Simulation summary

| Formula | Space group | Method | Remark | Energy of mixing from Rb2CdCl4 and Rb2CdI4 in the I4/mmm structure [meV/atom] |
|---|---|---|---|---|
| tetragonal CdCl<sub>2</sub>I<sub>2</sub>Rb<sub>2</sub> | I4/mmm | WC | doubtful: it includes the strain energy of another functional's geometry | -30.47 |